Computed values

## wurtzite AlN with Ca on 12.5% of the cation sites and Zr on 12.5% of the cation sites, stress-free, one quasi-random Al36Ca6Zr6N48 cell, uniform polarization reversal through the layered hexagonal structure
r²SCAN+rVV10 results
transition-state cell volume normalised by the number of cation sites: 22.26 Å^3
c/a ratio at the transition state: 1.280
calculated band-gap energy (at the transition state): 1.52 eV

## wurtzite AlN with 16.7% Lu on the cation sublattice, (0001) film at +2% biaxial strain, one quasi-random Al40Lu8N48 cell
r²SCAN+rVV10 results
crystal volume per cation-sublattice site: 22.98 Å^3
c/a axial ratio: 1.516
ū (cell-averaged internal parameter): 0.3945
average in-plane normal stress, (σ1 + σ2)/2, tension positive: 7.0 GPa

## layered hexagonal (held flat) AlN with In on 16.7% of the cation sites, stress-free, one quasi-random Al40In8N48 cell
r²SCAN+rVV10 results
crystal volume per cation-sublattice site: 21.11 Å^3
c/a axial ratio: 1.289

## tetragonal (P42/nmc) HfO2 with Gd on 6.25% of the cation sites and compensating vacancies on 1.56% of the O sites, clamped to the polar phase's (001) plane at -2% biaxial strain, in its own lowest orientation, one quasi-random Hf30Gd2O63 cell
r²SCAN+rVV10 results
crystal volume per cation-sublattice site: 32.54 Å^3
average in-plane normal stress, (σ1 + σ2)/2, tension positive: -7.5 GPa

## HfO2:Y,Ti (Pbcn, cation fractions 6.25% Y and 3.12% Ti, compensating V_O on 1.56% of O sites), stress-free, one quasi-random Hf29Y2TiO63 cell
r²SCAN+rVV10 results
crystal volume per cation-sublattice site: 36.57 Å^3

## cation-codoped polar orthorhombic HfO2 containing Gd (12.5% of cation sites) and Nb (12.5% of cation sites), stress-free, one quasi-random Hf24Gd4Nb4O64 cell, uniform polarization reversal with oxygen crossing the cation planes, through Pbcm
r²SCAN+rVV10 results
remark: 4f levels left out
transition-state cell volume normalised by the number of cation sites: 33.12 Å^3
calculated band-gap energy (at the transition state): 3.44 eV

## polar orthorhombic (Pca21) Hf0.25Zr0.75O2 with Ce on 3.12% of the cation sites, stress-free, one quasi-random Zr24Hf7CeO64 cell
r²SCAN+rVV10 results
crystal volume per cation-sublattice site: 33.95 Å^3
average anion off-centering along the polar direction, relative to the fluorite sites: 0.284 Å

## polar orthorhombic HfO2 (space group 29) with cation-site Mg at 3.12% and compensating O vacancies on 1.56% of the O sublattice, (001) film at -2% biaxial strain, one quasi-random Hf31MgO63 cell, uniform polarization reversal with the polar and spacer layers swapping roles
r²SCAN+rVV10 results
transition-state cell volume normalised by the number of cation sites: 32.18 Å^3
calculated band-gap energy (at the transition state): 4.56 eV

## wurtzite Al0.67Sc0.33N with 16.7% In on the cation sublattice, stress-free, one quasi-random Al24Sc16In8N48 cell
r²SCAN+rVV10 results
crystal volume per cation-sublattice site: 24.61 Å^3
c/a axial ratio: 1.544
ū (cell-averaged internal parameter): 0.3924

## polar orthorhombic ZrO2 (space group 29) with cation-site Ba at 3.12% and compensating O vacancies on 1.56% of the O sublattice, (001) film at -3% biaxial strain, one quasi-random Zr31BaO63 cell
r²SCAN+rVV10 results
crystal volume per cation-sublattice site: 32.87 Å^3
average anion off-centering along the polar direction, relative to the fluorite sites: 0.322 Å
average in-plane normal stress, (σ1 + σ2)/2, tension positive: -13.9 GPa

## La-substituted wurtzite AlN (16.7% of all cation sites) with substitution limited to every second c-plane cation layer, stress-free, Al40La8N48 cell, uniform polarization reversal through the layered hexagonal structure
r²SCAN+rVV10 results
transition-state cell volume normalised by the number of cation sites: 24.05 Å^3
c/a ratio at the transition state: 1.151
calculated band-gap energy (at the transition state): 1.44 eV

## zinc blende GaN with B on 4.17% of the cation sites, stress-free, one quasi-random Ga46B2N48 cell
r²SCAN+rVV10 results
crystal volume per cation-sublattice site: 22.07 Å^3